Simulation summary

crystal; symmetry; case; theory; remark; defect formation enthalpy ΔH_f [eV]
In4Al4As3Sb5; Cm; neutral Cu interstitial, 32-atom cell, from the pure elements; HSE; doubtful: it includes the strain energy of another functional's geometry; 1.6
Ta4NbCN4; P3m1, trigonal; neutral Ta on the Nb site, 40 atoms per supercell, pure elements as reference; GGA-PBEsol; -; 0.0
La8SiSb5; I-4; neutral Si-on-Sb antisite (site 1 of 2), 28-atom cell, from the pure elements; r2SCAN+SOC; doubtful: it includes the strain energy of another functional's geometry; 1.4
vacancy-ordered double perovskite Cs2TeBr6; Fm-3m; neutral Te vacancy, 36-atom cell, from the pure elements; SevenNet-0 (machine-learned potential); -; 3.3
LaHfCo10; Pmmm, orthorhombic; neutral Co vacancy defect (site 3 of 5), 24 atoms per supercell, pure elements as reference; r2SCAN+rVV10; doubtful: it includes the strain energy of another functional's geometry; 1.6
CuF3; P6322; neutral Cu vacancy, 24-atom cell, Cu-rich; r2SCAN+D3(BJ)-ATM; doubtful: it includes the strain energy of another functional's geometry; 6.1
WMo3Se5Te3; Pm; neutral W-on-Te antisite (site 3 of 3), 24-atom cell, from the pure elements; HSE; doubtful: it includes the strain energy of another functional's geometry; 5.4
SrMg8Zn4; I4/mmm, tetragonal; neutral N interstitial, 52 atoms per supercell, pure elements as reference; HSE; doubtful: it includes the strain energy of another functional's geometry; -1.2
ScIn2N3; Immm, orthorhombic; neutral Sc vacancy defect, 30 atoms per supercell, pure elements as reference; MS-B86bl; doubtful: it includes the strain energy of another functional's geometry; 8.6
TiSn3S7Se; R3m, rhombohedral; neutral native S interstitial, 24 atoms per supercell, pure elements as reference; GGA-PBEsol; doubtful: the cell, or its vacuum, may be too small for this result; 0.6
FrTl2In; P2_1/m, monoclinic; neutral native Tl interstitial, 32 atoms per supercell, pure elements as reference; SG4; doubtful: it includes the strain energy of another functional's geometry; 1.2
Sn3Ge7Si6; Cm; neutral Ge-on-Si antisite (site 6 of 6), 48-atom cell, from the pure elements; PET-OMAD-S (machine-learned potential); -; -0.1
La2AgIn3; P3m1, trigonal; neutral La vacancy defect (site 2 of 2), 36 atoms per supercell, pure elements as reference; rev-vdW-DF2; doubtful: it includes the strain energy of another functional's geometry; 2.7
Hf5CuSb3; P6_3/mcm, hexagonal; neutral Hf on the Cu site, 36 atoms per supercell, pure elements as reference; HSE; doubtful: it includes the strain energy of another functional's geometry; 3.2
Sr3Ir4Sn4; I-42m; neutral Sn-on-Ir antisite, 33-atom cell, from the pure elements; r²SCAN; -; 1.2
In3BiTe4; I4/mmm, tetragonal; neutral Bi on the Te site (next to 1 Bi and 5 In), 32 atoms per supercell, pure elements as reference; r2SCAN+SOC; doubtful: it includes the strain energy of another functional's geometry; 0.6
Sr2Pd3InSn4; P-4m2, tetragonal; neutral Pd on the Sn site (site 3 of 3), 30 atoms per supercell, pure elements as reference; r2SCAN+SOC; doubtful: it includes the strain energy of another functional's geometry; 0.5
TiGa; P-1, triclinic; neutral native Ga interstitial, 32-atom cell, Ti-rich growth conditions; r²SCAN; -; 2.6
tavorite LiNiSO4F; -; neutral O vacancy defect (site 2 of 4), 32 atoms per supercell, pure elements as reference; GGA-PBEsol; -; 2.8
AgRhF5; C2/c; neutral Rh vacancy, 28-atom cell, from the pure elements; HSE; doubtful: it includes the strain energy of another functional's geometry; 6.1
GaAl2BAs4; Pmm2, orthorhombic; neutral B on the Ga site, 64 atoms per supercell, pure elements as reference; GGA-PBEsol; -; 1.5
Co4PtAl5; P4/mmm; neutral Al vacancy (site 1 of 3), 40-atom cell, from the pure elements; SOGGA; doubtful: it includes the strain energy of another functional's geometry; 3.8
K2CdPbO4; P2/m, monoclinic; neutral Pb on the Cd site, 32 atoms per supercell, pure elements as reference; SevenNet-0 (machine-learned potential); -; -0.2
CsRbIn2O2; Cm; neutral H interstitial, 36-atom cell, from the pure elements; SevenNet-l3i5 (machine-learned potential); -; 0.4